Simulation summary

MACE-MPA-0 (machine-learned potential) gives ordered Y₂Hf₀.₅Zr₀.₅As₂.₅P₀.₅ (Cm) a volume of 23 Å³ per atom.
vdW-DF3-opt2 predicts that NiAg5Cu6Sn4 (Pm) has a density of states within about 0.4 eV of the Fermi level of 0.310 states/eV per atom.
r²SCAN gives a neutral H interstitial (Hᵢ) in Cs₂ZrO₃ (cesium zirconate) (Cmcm) (pure-element reservoirs, 36-atom supercell) (remark: doubtful) a defect formation energy of 2.3 eV.
DD-PBE0 gives Pb3SnSeTe3 (Pmm2) a theoretical widest gap near the Fermi level of 0.451 eV and a theoretical gap between filled and empty levels of 0.451 eV.